{"compound": "USiS", "space_group": "P4/nmm", "system": "neutral H interstitial, 24-atom cell", "method": "r2SCAN meta-GGA", "density of states within about 0.4 eV of the Fermi level [states/eV per atom]": 0.778, "spin polarisation near the Fermi level [%]": 58.15, "net spin moment of the cell [μB]": 15.45, "largest spin moment on one atom [μB]": 1.970}
{"compound": "trigonal Ba₃Rh₂BiO₉", "space_group": "P3̄m1", "system": "neutral O vacancy (VO) (next to 1 Rh), relative to the pure elements, supercell of 30 atoms", "method": "DFT (PBEsol)", "formation energy [eV]": 2.09}